Relaxed structures from a DFT study of interstitial In near the interface of amorphous Al2O3 on amorphous InGaZn4O7

They can include metastable forms and reference structures, such as a clean host or a free molecule. Learned potentials proposed many of the starting structures, and made any amorphous part.

A periodic cell (Al52Ga11In12O155Zn44, charge +2, net moment 1 μB), relaxed in r2SCAN:
274
Lattice="11 0 0 0 11 0 0 0 25.5228" pbc="T T T"
Zn 0.535 1.281 0.144
O 8.604 7.665 0.257
Al 10.615 4.592 0.366
Ga 6.627 0.49 0.487
Zn 5.097 8.717 0.452
Zn 10.583 7.851 0.623
O 7.073 9.728 0.553
O 3.256 8.972 0.807
O 5.757 4.53 0.918
In 7.569 5.711 0.877
Zn 3.067 3.576 1.329
O 3.819 1.771 1.394
O 5.988 7.269 1.405
Zn 8.68 2.149 1.458
O 2.915 5.46 1.534
O 10.5 1.496 1.797
O 6.841 1.338 2.099
O 10.854 4.513 2.147
O 0.78 7.635 2.217
In 7.737 8.436 2.157
O 8.046 3.792 2.263
Zn 4.512 6.43 2.352
In 6.005 3.303 2.611
Zn 1.292 5.809 2.645
Zn 2.385 8.846 2.579
O 8.464 6.509 2.67
O 1.718 10.681 2.849
Zn 10.792 10.843 2.826
Ga 3.077 0.92 2.89
O 9.531 9.362 2.974
Zn 0.332 2.801 3.136
O 2.316 2.635 3.421
O 4.854 4.913 3.511
O 3.813 7.874 3.596
Zn 10.529 7.796 3.736
O 6.943 9.579 3.68
O 4.419 0.055 3.759
Zn 6.358 0.562 3.845
In 9.033 4.819 3.778
O 5.599 2.467 4.477
O 1.948 5.506 4.495
Zn 5.244 8.941 4.452
Ga 8.669 10.027 4.617
O 10.325 0.178 4.79
O 10.323 3.345 4.763
In 3.381 3.901 4.785
Zn 5.728 5.806 4.997
O 0.967 8.41 4.978
O 9.999 6.3 5.074
Zn 2.646 7.339 5.096
O 7.708 0.435 5.374
O 7.589 5.04 5.373
Zn 0.977 10.334 5.42
Zn 4.348 0.62 5.635
O 6.4 7.44 5.644
In 0.423 4.851 5.822
O 9.015 8.627 5.752
Zn 9.489 1.582 5.937
Ga 8.17 6.892 5.965
O 2.497 0.329 6.132
O 4.68 4.621 6.203
O 5.019 9.803 6.189
In 6.507 3.263 6.267
O 1.923 3.584 6.65
O 3.344 7.737 6.847
In 10.781 7.969 6.754
Zn 6.644 10.814 6.908
O 5.438 1.471 7.054
Zn 1.595 1.655 7.103
O 8.262 2.464 7.173
Zn 5.434 8.2 7.292
Zn 2.986 9.65 7.333
O 0.652 6.17 7.488
O 0.853 9.584 7.452
O 10.769 1.509 7.602
O 8.86 6.981 7.764
Zn 4.737 5.105 8.073
Zn 2.443 6.827 8.246
O 6.299 4.023 8.298
O 6.763 9.584 8.397
Ga 2.031 3.865 8.532
Zn 4.291 1.208 8.584
Zn 9.763 2.889 8.557
O 5.647 6.76 8.567
Zn 0.101 10.88 8.666
Zn 7.064 2.323 8.817
O 2.628 2.154 8.918
Zn 7.326 5.627 8.932
O 3.897 10.327 8.928
Zn 10.283 5.743 8.977
O 3.152 5.145 9.178
In 8.36 8.545 9.238
O 8.839 4.49 9.348
O 0.44 4.008 9.408
O 9.572 10.169 9.692
O 2.389 7.757 9.867
O 5.741 1.387 9.95
O 8.622 2.054 10.089
Zn 5.712 10.236 10.067
O 1.202 0.006 10.278
O 10.453 7.181 10.258
Zn 5.537 7.298 10.416
O 7.548 7.069 10.456
In 2.873 9.636 10.684
Ga 8.601 0.381 10.828
In 2.184 1.727 10.998
Ga 8.457 3.693 11.111
Ga 1.097 7.292 11.054
Zn 3.481 5.135 11.237
O 6.634 3.929 11.338
O 4.787 8.862 11.261
O 7.253 10.272 11.273
Ga 5.455 2.49 11.38
Zn 0.439 4.412 11.371
Zn 10.834 10.034 11.433
O 3.758 3.216 11.598
Zn 9.012 6.943 11.749
O 3.517 0.337 11.811
O 9.639 4.955 11.837
O 1.713 5.793 12.045
O 4.951 6.153 11.954
O 1.211 8.834 12.05
O 9.777 0.424 12.226
O 0.748 2.679 12.162
O 9.396 8.633 12.666
Zn 6.489 5.326 12.759
O 8.457 2.652 12.866
Zn 4.729 7.85 12.983
Zn 7.747 9.574 13.009
O 5.67 1.614 13.101
Ga 10.193 2.011 13.136
Al 4.155 0.539 13.411
O 8.013 6.215 13.626
Zn 0.013 8.57 13.674
Zn 9.687 5.285 13.789
Zn 4.286 3.307 13.93
O 3.008 7.539 13.876
Al 1.997 6.09 13.996
Ga 7.103 2.445 14.081
Zn 1.597 2.671 14.135
O 6.324 8.271 14.137
O 2.701 4.447 14.219
O 0.223 6.658 14.232
O 3.239 1.672 14.306
O 6.163 4.083 14.313
O 4.227 9.976 14.309
O 0.232 1.248 14.401
O 10.502 3.7 14.362
O 7.186 10.596 14.586
O 1.218 9.605 14.823
Al 2.848 8.936 14.921
Al 7.591 7.3 14.969
Al 5.771 9.718 15.244
Al 0.347 10.981 15.517
O 7.724 1.881 15.739
O 9.058 7.815 15.849
Al 8.097 0.182 15.938
O 9.685 10.433 15.923
Al 5.857 4.74 16.037
O 4.366 5.727 15.977
O 1.843 6.053 16.004
O 4.548 3.262 16.122
Al 10.713 3.735 16.079
Al 2.964 4.436 16.102
Al 0.176 6.711 16.059
O 1.468 3.25 16.23
O 6.948 6.319 16.298
O 5.291 0.123 16.53
O 10.061 5.397 16.528
O 3.178 8.469 16.587
O 6.352 8.876 16.712
Al 9.735 8.986 16.938
O 0.896 0.457 17.043
Al 4.762 1.751 17.001
O 7.301 4.1 17.02
O 0.324 8.204 17.084
O 9.803 2.786 17.183
Al 3.442 6.541 17.322
Al 8.425 5.408 17.394
Al 1.577 1.95 17.461
Al 7.888 2.48 17.515
O 7.696 0.043 17.699
Al 6.419 7.471 17.826
Al 1.913 8.737 17.828
O 3.243 1.5 17.895
O 3.045 4.756 17.884
Al 6.04 10.246 17.968
O 6.045 2.281 18.186
O 5.008 6.546 18.389
O 7.783 6.601 18.639
O 2.392 7.246 18.599
O 9.432 9.428 18.64
O 1.023 2.915 18.845
O 2.184 10.091 18.913
Al 10.154 3.042 19.028
O 9.182 4.568 18.954
O 8.732 1.909 19.09
O 5.997 8.814 19.095
Al 8.879 0.144 19.213
O 5.026 0.084 19.345
Al 3.282 0.402 19.305
Al 2.351 4.174 19.348
Al 5.44 2.952 19.661
O 3.668 3.017 20.008
O 1.067 5.283 20.038
Al 8.465 5.699 20.035
Al 5.077 5.93 20.013
Al 10.009 8.501 20.005
O 0.72 8.47 20.19
O 10.66 0.251 20.3
O 6.155 4.508 20.275
Al 1.986 6.986 20.294
Al 5.007 8.628 20.549
Al 1.176 10.187 20.493
O 7.694 10.897 20.535
O 3.466 5.607 20.576
O 9.595 6.903 20.566
Al 6.034 0.322 20.875
O 2.474 0.45 20.944
O 10.479 3.037 20.896
O 3.293 8.329 20.958
O 5.593 1.997 21.154
O 5.802 7.102 21.171
Al 0.504 4.361 21.4
O 9.259 9.13 21.478
Al 10.699 1.462 21.675
O 5.295 9.931 21.681
Al 3.858 2.591 21.774
O 8.151 5.349 21.78
O 2.144 3.736 22.051
Al 6.523 4.447 22.11
O 1.759 6.697 22.095
Al 9.069 7.469 22.176
Al 8.38 10.496 22.184
Al 3.195 5.376 22.414
O 4.656 4.077 22.488
O 0.864 10.097 22.484
O 9.241 1.053 22.555
Al 2.932 8.073 22.731
Al 2.217 0.334 22.817
O 10.647 4.93 22.87
O 6.819 0.28 22.972
O 0.959 1.718 22.975
O 7.66 3.28 22.978
O 3.722 1.339 23.074
Al 5.92 7.117 23.064
O 4.141 6.803 23.156
O 7.669 7.626 23.158
Al 8.894 4.606 23.297
O 10.435 7.613 23.277
Al 5.153 10.322 23.43
Al 7.876 1.63 23.513
O 3.309 9.765 23.452
Al 0.72 6.405 23.61
Al 10.644 9.364 23.608
O 6.399 5.46 23.657
Al 1.661 3.36 23.843
O 8.926 9.848 23.849
O 2.148 5.161 23.973
O 5.813 8.723 24.103
O 1.943 7.832 24.272
In 5.337 3.779 24.582
Al 7.738 8.749 24.614
O 3.142 3.042 24.88
O 5.059 0.235 25.038
O 2.128 0.374 25.008
Al 2.158 9.497 25.047
Al 3.653 1.336 25.103
O 8.988 4.684 25.09
O 7.959 1.547 25.242
O 0.461 3.206 25.184
O 0.322 9.539 25.258
O 0.293 6.134 25.398
Zn 2.457 6.411 25.504

A periodic cell (Al52Ga11In12O155Zn44, charge +2, net moment 1 μB), relaxed in r2SCAN:
274
Lattice="11 0 0 0 11 0 0 0 25.5228" pbc="T T T"
Al 3.698 1.38 0.024
O 8.59 7.712 0.228
Zn 0.578 1.326 0.32
Zn 3.372 4.531 0.263
Al 10.618 4.59 0.343
Zn 5.12 8.672 0.344
Ga 6.669 0.481 0.517
Zn 2.15 7.131 0.544
O 7.034 9.711 0.529
Zn 10.489 7.924 0.608
O 5.39 4.482 0.77
In 7.432 5.691 0.811
O 3.266 8.961 0.823
O 5.954 7.25 1.393
Zn 8.614 2.246 1.534
O 2.859 5.734 1.59
O 3.964 1.893 1.679
O 10.431 1.548 1.877
O 6.833 1.333 2.122
O 10.793 4.49 2.146
O 0.835 7.677 2.147
In 7.711 8.424 2.14
O 7.765 3.866 2.204
Zn 4.486 6.502 2.435
In 5.678 3.214 2.489
O 8.452 6.507 2.589
Zn 1.226 5.735 2.691
Zn 2.442 8.989 2.711
O 1.695 10.758 2.815
Zn 10.764 10.867 2.859
O 9.525 9.349 2.956
Ga 3.046 1.005 3.055
Zn 0.322 2.807 3.201
O 4.8 4.926 3.509
In 8.913 4.814 3.717
Zn 10.528 7.79 3.691
O 3.79 7.926 3.661
O 6.93 9.578 3.661
O 4.374 0.002 3.824
O 2.169 2.491 3.799
Zn 6.304 0.583 3.861
O 5.493 2.469 4.475
O 1.886 5.513 4.524
Zn 5.253 8.961 4.5
Ga 8.631 10.02 4.606
O 10.285 0.164 4.808
O 10.2 3.367 4.756
In 3.339 3.907 4.801
O 0.937 8.425 4.946
Zn 5.696 5.792 4.985
O 9.951 6.313 5.024
Zn 2.603 7.331 5.127
O 7.668 0.433 5.366
O 7.551 5.047 5.371
Zn 0.92 10.338 5.49
O 6.36 7.435 5.636
Zn 4.325 0.606 5.69
In 0.336 4.838 5.819
O 8.963 8.635 5.763
Zn 9.438 1.588 5.923
Ga 8.132 6.89 5.951
O 2.475 0.289 6.196
In 6.457 3.261 6.245
O 4.638 4.635 6.212
O 5.021 9.798 6.244
O 1.853 3.608 6.681
In 10.735 7.952 6.723
O 3.303 7.736 6.869
Zn 6.646 10.813 6.931
O 5.431 1.47 7.083
Zn 1.566 1.68 7.069
O 8.221 2.469 7.159
Zn 5.412 8.19 7.31
Zn 2.956 9.636 7.38
O 0.606 6.167 7.48
O 0.799 9.556 7.458
O 10.742 1.5 7.591
O 8.822 6.963 7.754
Zn 4.71 5.106 8.083
O 6.274 4.025 8.288
Zn 2.395 6.817 8.257
O 6.769 9.589 8.422
Zn 9.73 2.879 8.54
Ga 1.998 3.865 8.547
Zn 4.264 1.2 8.598
O 5.629 6.758 8.577
Zn 0.083 10.88 8.669
Zn 7.026 2.318 8.803
O 2.61 2.158 8.927
Zn 7.312 5.624 8.913
Zn 10.268 5.732 8.989
O 3.887 10.32 8.961
O 3.125 5.142 9.193
In 8.365 8.533 9.235
O 8.82 4.483 9.339
O 0.414 4 9.431
O 9.565 10.16 9.71
O 2.379 7.757 9.877
O 5.718 1.381 9.96
O 8.598 2.042 10.068
Zn 5.715 10.232 10.079
O 10.446 7.176 10.263
O 1.197 10.992 10.275
Zn 5.537 7.299 10.425
O 7.546 7.066 10.459
In 2.87 9.628 10.715
Ga 8.599 0.385 10.839
In 2.172 1.716 10.994
Ga 8.452 3.681 11.096
Ga 1.091 7.284 11.063
Zn 3.479 5.124 11.241
O 6.629 3.92 11.341
O 4.788 8.861 11.281
O 7.242 10.294 11.301
Ga 5.45 2.485 11.386
Zn 0.439 4.396 11.385
Zn 10.828 10.018 11.434
O 3.755 3.205 11.636
O 9.636 4.942 11.83
Zn 9.01 6.935 11.753
O 3.473 0.333 11.868
O 1.711 5.782 12.046
O 4.95 6.145 11.955
O 1.206 8.823 12.068
O 9.793 0.427 12.225
O 0.779 2.677 12.197
O 9.404 8.623 12.678
O 8.467 2.632 12.83
Zn 6.491 5.322 12.753
Zn 4.736 7.836 12.994
Zn 7.756 9.561 13.007
O 5.664 1.613 13.111
Ga 10.212 2.007 13.149
Al 4.168 0.512 13.444
O 8.021 6.199 13.622
Zn 0.021 8.557 13.692
Zn 9.685 5.253 13.78
Zn 4.295 3.299 13.926
O 3.009 7.506 13.876
Al 1.992 6.061 13.99
Ga 7.122 2.452 14.053
Zn 1.649 2.615 14.162
O 2.701 4.421 14.221
O 0.222 6.63 14.22
O 6.333 8.238 14.161
O 6.183 4.083 14.315
O 4.245 9.927 14.31
O 0.276 1.212 14.39
O 3.306 1.617 14.438
O 10.464 3.654 14.37
O 7.187 10.581 14.577
Al 2.868 8.892 14.93
O 1.241 9.575 14.866
Al 7.615 7.274 14.975
Al 5.796 9.681 15.253
Al 0.37 10.966 15.533
O 7.785 1.876 15.683
O 9.108 7.769 15.829
Al 8.133 0.175 15.897
O 9.704 10.392 15.891
Al 5.873 4.734 16.041
O 4.38 5.726 15.997
O 1.832 6.021 16.006
Al 0.16 6.681 16.045
O 4.529 3.285 16.091
Al 10.7 3.711 16.082
Al 2.96 4.445 16.11
O 1.461 3.248 16.23
O 6.963 6.314 16.317
O 5.271 0.057 16.511
O 10.057 5.367 16.525
O 3.203 8.402 16.592
O 6.463 8.902 16.729
Al 4.695 1.702 16.839
Al 9.75 8.958 16.922
O 7.323 4.086 17.025
O 0.837 0.48 17.077
O 0.33 8.157 17.099
O 9.812 2.763 17.207
Al 8.434 5.403 17.408
Al 3.489 6.532 17.352
Al 1.551 1.964 17.473
Al 7.886 2.437 17.483
O 7.747 0.108 17.672
O 3.231 1.484 17.842
Al 6.445 7.507 17.845
Al 1.927 8.657 17.817
O 3.076 4.736 17.916
O 6.018 2.208 17.986
Al 6.088 10.302 17.973
O 5.021 6.611 18.407
O 7.824 6.646 18.643
O 2.421 7.207 18.64
O 9.437 9.403 18.621
O 1.023 2.948 18.852
O 2.205 10.029 18.854
O 9.209 4.61 18.972
O 8.71 1.948 19.123
Al 10.145 3.067 19.052
O 5.99 8.878 19.097
Al 8.943 0.174 19.203
Al 3.292 0.366 19.236
O 5.059 0.207 19.366
Al 5.371 2.896 19.417
Al 2.329 4.185 19.376
O 3.676 2.945 20.01
O 6.078 4.46 19.955
Al 5.095 5.925 20.009
Al 9.995 8.421 19.959
O 1.082 5.315 20.106
Al 8.408 5.697 20.055
O 10.663 0.284 20.228
O 0.714 8.423 20.191
Al 2.04 6.981 20.354
Al 1.14 10.165 20.409
O 7.744 10.869 20.502
O 3.501 5.585 20.623
Al 5.069 8.633 20.59
O 9.55 6.86 20.672
O 2.398 0.43 20.799
Al 6.113 0.398 20.877
O 6.041 2.181 20.94
O 10.542 3.054 20.933
O 3.35 8.318 21.027
O 5.862 7.089 21.162
O 9.371 9.171 21.442
Al 0.408 4.477 21.476
Al 6.605 3.784 21.603
O 7.917 5.048 21.636
Al 10.812 1.457 21.655
O 5.345 9.991 21.655
Al 3.766 2.73 21.777
O 2.207 3.78 22.089
Al 8.44 10.513 22.126
O 1.855 6.675 22.191
Al 9.285 7.59 22.253
O 4.861 4.048 22.442
O 0.893 10.178 22.429
O 9.355 1.038 22.549
Al 3.257 5.394 22.487
Al 2.363 0.328 22.614
O 3.949 1.231 22.683
Al 3.045 8.06 22.814
O 6.883 0.35 22.927
O 1.13 1.697 22.938
O 10.529 5.129 22.888
O 7.589 3.194 23.09
Al 6.065 7.013 23.051
O 7.814 7.539 23.115
O 4.274 6.755 23.203
Al 8.485 4.839 23.421
O 10.604 7.747 23.351
Al 5.155 10.498 23.375
O 3.328 9.848 23.471
Al 8.037 1.571 23.581
Al 10.721 9.496 23.621
Al 0.81 6.43 23.718
O 8.941 9.855 23.8
Al 1.72 3.267 23.857
O 6.755 5.531 24.028
O 5.899 8.754 24.004
O 2.248 5.099 24.095
O 2.01 7.914 24.309
In 5.739 3.595 24.431
Al 7.744 8.764 24.569
O 3.281 2.887 24.73
O 5.074 0.35 25.045
Al 2.201 9.642 25.062
O 0.499 3.197 25.169
O 8.974 4.644 25.161
O 2.223 0.452 25.298
O 8.069 1.473 25.301
O 0.363 9.659 25.27
O 0.287 6.174 25.447

A periodic cell (Al52Ga11In12O155Zn44, charge +2, net moment 1 μB), relaxed in r2SCAN:
274
Lattice="11 0 0 0 11 0 0 0 25.5228" pbc="T T T"
O 8.537 7.732 0.201
Zn 0.557 1.332 0.296
O 4.997 4.369 0.363
Al 10.632 4.603 0.388
Zn 5.067 8.688 0.39
Ga 6.664 0.487 0.529
Zn 2.145 6.991 0.523
Zn 10.478 7.915 0.475
O 6.976 9.709 0.578
In 7.522 5.847 0.68
O 3.174 8.824 0.811
Zn 3.103 3.851 0.871
O 5.913 7.206 1.42
Zn 8.589 2.3 1.508
O 3.835 1.998 1.635
O 2.759 5.559 1.618
O 10.394 1.581 1.874
O 7.673 4.002 2.013
O 6.786 1.417 2.1
O 0.773 7.661 2.112
O 10.723 4.506 2.176
In 7.676 8.453 2.159
In 5.668 3.271 2.413
Zn 4.373 6.502 2.404
O 8.553 6.586 2.568
Zn 1.151 5.781 2.744
Zn 2.33 8.963 2.679
O 1.64 10.754 2.874
Zn 10.706 10.898 2.854
O 9.469 9.398 2.95
Ga 2.978 1.021 3.05
Zn 0.25 2.801 3.226
O 4.749 4.905 3.419
Zn 10.423 7.777 3.632
O 3.726 7.925 3.634
O 6.872 9.627 3.646
O 2.124 2.539 3.744
In 8.865 4.843 3.668
O 4.34 0.066 3.782
Zn 6.268 0.648 3.868
O 5.538 2.524 4.406
O 1.835 5.522 4.548
Zn 5.218 8.943 4.467
Ga 8.584 10.05 4.604
O 10.121 3.382 4.74
O 10.237 0.191 4.804
In 3.279 3.919 4.806
Zn 5.655 5.774 4.918
O 0.859 8.416 4.898
O 9.894 6.309 5.034
Zn 2.541 7.357 5.123
O 7.497 5.042 5.298
O 7.629 0.462 5.366
Zn 0.869 10.325 5.445
O 6.303 7.422 5.581
Zn 4.256 0.557 5.683
O 8.9 8.642 5.733
In 0.271 4.832 5.831
Zn 9.396 1.59 5.944
Ga 8.075 6.895 5.927
O 2.409 0.271 6.17
In 6.43 3.25 6.224
O 4.607 4.652 6.165
O 5.011 9.794 6.197
O 1.809 3.598 6.657
In 10.672 7.942 6.689
O 3.249 7.758 6.856
Zn 6.598 10.835 6.925
O 5.356 1.481 7.024
Zn 1.535 1.661 7.086
O 8.186 2.48 7.17
Zn 5.354 8.208 7.289
O 0.731 9.549 7.431
Zn 2.845 9.633 7.41
O 0.553 6.172 7.47
O 10.703 1.498 7.59
O 8.758 6.966 7.727
Zn 4.684 5.13 8.047
O 6.247 4.049 8.246
Zn 2.348 6.807 8.237
O 6.725 9.61 8.41
Ga 1.981 3.856 8.535
O 5.606 6.777 8.544
Zn 4.251 1.205 8.591
Zn 9.721 2.881 8.56
Zn 0.046 10.873 8.668
Zn 7.019 2.372 8.826
O 2.571 2.137 8.885
Zn 7.298 5.637 8.89
O 3.848 10.323 8.93
Zn 10.244 5.731 9.002
O 3.102 5.148 9.152
In 8.318 8.545 9.215
O 8.793 4.484 9.339
O 0.396 4.003 9.417
O 9.525 10.161 9.697
O 2.343 7.763 9.846
O 5.712 1.393 9.937
O 8.589 2.054 10.086
Zn 5.688 10.243 10.085
O 10.428 7.177 10.261
O 1.17 10.984 10.265
O 7.528 7.069 10.438
Zn 5.516 7.285 10.406
In 2.849 9.62 10.704
Ga 8.574 0.386 10.838
In 2.159 1.705 10.984
Ga 8.439 3.687 11.118
Ga 1.078 7.279 11.057
Zn 3.472 5.112 11.243
O 6.615 3.912 11.336
O 4.77 8.85 11.252
O 7.215 10.306 11.308
Ga 5.423 2.483 11.385
Zn 0.429 4.399 11.383
Zn 10.794 9.997 11.43
O 3.719 3.19 11.508
Zn 8.986 6.949 11.75
O 3.502 0.325 11.813
O 9.626 4.947 11.829
O 4.949 6.139 11.945
O 1.708 5.78 12.037
O 1.201 8.822 12.051
O 9.774 0.424 12.215
O 0.739 2.666 12.165
O 9.409 8.646 12.655
Zn 6.481 5.307 12.764
O 8.466 2.65 12.876
Zn 4.759 7.841 12.982
Zn 7.752 9.576 13.017
O 5.658 1.623 13.114
Ga 10.196 1.993 13.143
Al 4.144 0.534 13.413
O 8.018 6.223 13.601
Zn 0.019 8.568 13.693
Zn 9.683 5.273 13.784
O 3.024 7.528 13.851
Zn 4.333 3.264 14.036
Al 2.015 6.073 13.996
Ga 7.126 2.422 14.104
Zn 1.599 2.68 14.129
O 6.355 8.299 14.118
O 2.742 4.43 14.204
O 0.231 6.652 14.219
O 3.223 1.663 14.301
O 6.204 4.072 14.323
O 4.252 9.981 14.321
O 0.228 1.248 14.421
O 10.526 3.714 14.383
O 7.221 10.622 14.597
O 1.254 9.605 14.826
Al 2.88 8.916 14.908
Al 7.607 7.301 14.962
Al 5.803 9.742 15.25
Al 0.394 10.983 15.537
O 7.796 1.878 15.758
O 9.089 7.809 15.825
Al 8.152 0.173 15.955
Al 5.92 4.759 16.044
O 4.392 5.704 15.971
O 1.853 6.019 15.972
Al 0.198 6.695 16.045
O 9.739 10.418 15.956
O 4.611 3.248 16.146
Al 10.758 3.749 16.1
Al 2.985 4.443 16.101
O 1.506 3.252 16.243
O 6.919 6.341 16.262
O 5.334 0.149 16.561
O 10.114 5.396 16.589
O 3.23 8.415 16.557
O 6.394 8.888 16.702
O 0.969 0.475 17.049
O 7.392 4.118 16.994
Al 9.763 8.953 16.951
Al 4.85 1.782 17.091
O 0.362 8.181 17.065
O 9.868 2.806 17.229
Al 3.537 6.515 17.349
Al 1.632 1.97 17.486
Al 7.961 2.498 17.527
Al 8.516 5.381 17.5
O 7.758 0.011 17.71
Al 6.462 7.458 17.797
Al 1.963 8.667 17.781
O 3.301 1.548 17.949
O 3.096 4.741 17.881
Al 6.1 10.241 17.968
O 6.158 2.317 18.235
O 5.052 6.56 18.402
O 7.793 6.583 18.616
O 2.457 7.213 18.598
O 9.476 9.373 18.661
O 1.103 2.92 18.894
O 2.272 10.008 18.855
O 8.794 1.867 19.105
Al 10.194 3.034 19.069
O 9.18 4.533 19.063
O 6.01 8.819 19.086
Al 8.96 0.101 19.208
Al 3.346 0.347 19.248
O 5.102 0.122 19.338
Al 2.487 4.143 19.366
Al 5.722 3.104 19.733
Al 5.238 5.959 20.04
Al 10.03 8.422 20.027
O 3.911 3.139 20.108
O 6.463 4.686 20.094
O 1.191 5.265 20.071
O 10.736 0.199 20.191
Al 8.232 5.56 20.152
O 0.759 8.373 20.159
Al 2.051 6.975 20.29
Al 1.224 10.106 20.404
O 9.429 6.888 20.477
O 7.759 10.782 20.531
O 3.604 5.637 20.582
Al 5.058 8.686 20.565
O 2.476 0.418 20.81
Al 6.126 0.377 20.844
O 10.554 2.978 20.934
O 3.345 8.34 21.018
O 5.844 2.087 21.193
O 5.848 7.181 21.209
Al 0.601 4.297 21.379
Al 10.831 1.353 21.604
O 9.514 9.08 21.617
O 5.329 10.02 21.673
Al 4.166 2.647 21.854
O 2.214 3.739 22.067
O 8.449 5.484 22.073
O 1.87 6.638 22.137
Al 9.09 7.231 22.193
Al 8.405 10.358 22.16
Al 3.179 5.318 22.296
O 0.977 10.039 22.361
O 9.437 0.827 22.488
Al 2.36 0.3 22.607
O 4.624 4.152 22.849
Al 2.982 8.089 22.77
O 3.945 1.177 22.855
O 1.094 1.625 22.93
O 6.93 0.285 23.029
O 10.988 4.761 23.001
Al 6.033 7.203 23.04
O 7.69 7.806 23.07
O 8.193 3.072 23.177
O 4.232 6.771 23.235
Al 9.19 4.502 23.3
O 10.489 7.466 23.277
Al 10.621 9.296 23.369
Al 5.121 10.555 23.395
O 3.289 9.825 23.505
Al 8.243 1.386 23.618
Al 0.886 6.392 23.69
Al 1.63 3.253 23.791
O 8.944 9.877 23.889
In 6.34 3.521 24.097
O 2.551 5.159 24.134
O 5.776 8.825 24.071
O 6.267 5.795 24.264
O 1.989 7.832 24.261
Al 4.431 5.328 24.426
Al 7.692 8.844 24.573
O 2.989 2.751 24.803
Al 2.109 9.545 25.026
O 5.055 0.365 25.115
O 9.051 4.774 25.085
O 0.292 9.5 25.078
O 0.431 3.195 25.182
O 2.15 0.31 25.445
O 8.128 1.391 25.352
O 0.368 6.124 25.426
Al 3.605 1.3 25.489
